Simulation summary

According to MACE-MPA-0 (machine-learned potential), SrPt2Hg3 [P6/mmm] (+2.25% shear strain between [0001] and [11-20]) has a strain energy per atom of 1.106 meV/atom and a shear stress of 0.670 GPa. According to HSE12s, SrPdNi4 [P-6m2, #187] has a calculated band gap of 0.00 eV. According to DFT (PBEsol), ordered Mg0.5Zn0.5S0.5Se0.5 [P63mc, #186] (under 1 GPa pressure) has a calculated minimum direct band gap of 1.972 eV. Experiment gives unstrained CoGe (Ni3Sn4 type, C2/m) a density of 8.24 g/cm³ (pycnometric). According to r2SCAN meta-GGA, CoGe [Pnma] (-3% biaxial strain in the (010) plane) has a unit cell dimension a of 5.193 Å, a unit-cell parameter b of 3.343 Å, a c-axis length of 5.911 Å, a ρ_calc of 8.514 g/cm³, a mean NN distance of 2.319 Å and a shortest center-to-vertex distance in the Co coordination polyhedron of 2.319 Å.